First-principles data

Formula	Symmetry	System	Theory	Remark	Result
amorphous oxide with a metal composition of In:Ga:Zn = 1:4:1	-	O atom (neighbours Ga at 1.85 Å (which has 4 O), Ga at 1.94 Å (4 O), In at 2.14 Å (5 O)), defect-free, melt-quenched sample 6	r2SCAN ΔSCF	not checked against measurements; a learned potential made the glass	core-electron binding energy shift ΔCEBE of O 1s from the O mean in the defect-free film 0.73 eV
nitrogen on the oxygen site near the interface of a-SiO2 on a-InGaZnO4	-	at a depth of 2.5 Å in amorphous InGaZnO4 from interface 1, with 1 Ga, 1 In and 1 Zn nearest neighbors	TASK	one site in one model; a metastable level in HSE06; the glass itself may hold the carrier; includes a wider rearrangement of the stack; not converged with the cell's size; the same calculation in HSE06 missed its lab check	Fermi level above the amorphous InGaZnO4 VBM at which charge states +1 and 0 have equal formation energy 0.41 eV
pristine β-Ga2O3(010)	-	surface Ga atom (bonded to 3 O, and to 2 F of the adsorbate; 0.1 Å above the adsorbate-free surface's top heavy atom) beside reacted MoF6 (split into F4Mo (on Ga and O) and 2 × F (on Ga)), adsorbed at a surface density of 0.73 × 10¹⁴ per cm²	r2SCAN+rVV10	the surface is metastable, as it has a lower form; other products may be lower	d_min(Ga–O) 1.79 Å; longest Ga-O bond distance 2.26 Å; d_min(Ga_surf–F_ads) 1.87 Å; length of the longest gallium–fluorine bond to the adsorbed species 1.91 Å
surface reaction CH2C(O)CHC(CH2)O(ads) + O(ads) → CH2C(O)CHC(CH)O(ads) + OH(ads) on Ir(100)	-	-	rev-vdW-DF2	this method missed its lab check	activation energy relative to the separately adsorbed reactants 1.12 eV
wurtzite GaN	P63mc	Fe on Ga's site next to interstitial N, charge 0, Cs symmetry, local vibrational mode: the 3rd highest of 4, in a phonon gap	HSE06 at r2SCAN's lattice	its lab check passed, but had no case like this	harmonic frequency ω 452 cm⁻¹
water-induced splitting of the Si–N linkage of Si(NH2)2(OH)-NH2 (a molecular model of silicon nitride) in aqueous media	-	3 further explicit waters, in pure water, a second alternative to the lowest path found, associative path	DLPNO-CCSD(T)/CBS//B3LYP-D4 plus ωB97M-V/SMD solvation	this method missed its lab check; ωB97M-V's Si-N barriers are far below those from measured etch rates	ΔG‡(25 °C, largest rise from reactants or any earlier minimum) 71.0 kJ/mol
amorphous oxide with a metal composition of In:Ga:Zn = 3:1:2	-	Zn atom (neighbours O at 1.95, 1.96 and 1.96 Å; nearest metal Ga at 2.89 Å; 1.72 Å from the defect) at an O vacancy with one H 3.6 Å away (charge 0; as H on metal; the missing O was bonded to 3 In and 1 Ga; the metals nearest to the vacant site are Zn at 1.7 Å, Ga at 1.8 Å, In at 2.5 Å, Zn at 2.9 Å and Zn at 3.5 Å)	LAK on r2SCAN geometries	a learned potential made the glass; this form is never the stable one in HSE06	integrated s spin density within the atom's PAW sphere 0.035 electrons; n_p↑ − n_p↓ within the atomic PAW sphere 0.042 electrons; d component of the site-projected spin magnetisation (PAW sphere) 0.009 electrons
hydroxylated hexagonal La2O3(0001) (10.0 OH/nm²)	-	Cl atom (in Cl3Ti; bonded to Ti, and to La of the surface; accepting 2 H bonds from O; one of 2 alike) of the adsorbed product of the step O-H* + TiCl4 → O-TiCl3* + HCl, adsorbed at a surface density of 0.83 × 10¹⁴ per cm²	r2SCAN ΔSCF on r2SCAN+rVV10 geometries	not checked against measurements; one of several forms of this termination; the surface is metastable, as it has a lower form; the product may have lower forms; a little less sure, as it converged slowly	E_B(Cl 2p3/2) − E_B(Cl 2p3/2, Cl bonded to Ti in TiCl4 gas) -4.00 eV; Cl 2p3/2 BE shift due to final-state effects, referenced to Cl bound to Ti in TiCl4 vapor -1.00 eV
Ta4N5	I4/m, no. 87	V_Ta–F complex, 2 Ta and 3 N around the F atom, energy to form the vacancy counted, F2 gas as the F source, removed Ta placed in a pure Ta reservoir	r2SCAN+rVV10 on rescaled r2SCAN geometries	not checked against measurements	solution energy E_sol excluding zero-point energy 1.04 eV; zero-point-corrected dissolution energy (zero-point term from r²SCAN) 1.08 eV
unpassivated Co(0001) surface	-	reaction SiH2* → SiH* + H* (further dissociation; following SiH4 → SiH3* + H* and then SiH3* → SiH2* + H*; the grafted Si is bonded to three Co of the surface), 0.84 nm² simulation cell	r2SCAN+rVV10	-	TS bond length of the Si–H bond that is cleaved 2.00 Å; lower bound on the magnitude of the imaginary frequency at the transition state 515 cm⁻¹
bare Rh(111)	-	ordered monolayer of the amine C18H39N (R-NH2 → RNH2*, R = octadecyl), 5.36 molecules per nm², 1 per cell	optB88-vdW on rev-vdW-DF2 geometries	not checked against measurements	SAM formation energy per molecule vs the unfunctionalized surface and gas-phase precursor (negative if exothermic) -2.94 eV
Ru(PF3)2 adsorbed on Ru/Si-terminated CsCl-type RuSi(110) precovered with 6.2 P per nm²	-	0.97 nm² cell	optB88-vdW//rev-vdW-DF2	the same calculation in rev-vdW-DF2 missed its lab check on clean surfaces; the surface itself rearranges; the layer rearranges into a higher form than its reference, and a lower one may exist	energy of formation from Ru(s), HF(g), PH3(g) and H2(g) -5.04 eV; change in adsorbate binding energy from the clean surface (positive = weakened, negative = strengthened) -0.20 eV
oxo-transfer reaction RuCl2(CO)2 + N2O → RuOCl2(CO)2 + N2 in the gas phase	-	-	PW6B95-D3(BJ)//ωB97X-D3(BJ)	the same calculation in ωB97M-V missed its lab check on activation energies; a far lower saddle may exist	H(TS) − H(separated reactants) at 298 K on the singlet (S = 0) surface 97.4 kJ/mol
β-ZrF4(100) plus one ZrF4 formula unit	-	reaction Zr* + 4 F* + N2H4(g) → ZrF4(N2H4)(g) at the added Zr atom (originally bonded to 6 F), in-plane supercell area: 1.54 nm2	HSE06-D3(BJ)//r2SCAN+rVV10	not checked against measurements	overall reaction energy, normalized per atom removed 0.61 eV
TiN	Fm-3m	Y migration by the vacancy mechanism, on Ti's site, paired with a vacancy of Ti	RPBE on r2SCAN geometries	not checked against measurements	vacancy–solute binding energy, positive for attraction 0.06 eV
monoclinic hafnium oxide	P2_1/c, no. 14	Sn_Hf–Lu_Hf complex, charge 0, spin 1/2, about C1 symmetry, nucleus: Lu with 7 O at 2.13 to 2.39 Å, part of the defect, 4.5 Å from the atom with the most spin	r2SCAN on HSE06 geometries	-	Voronoi spin population of the atom 0.015 electrons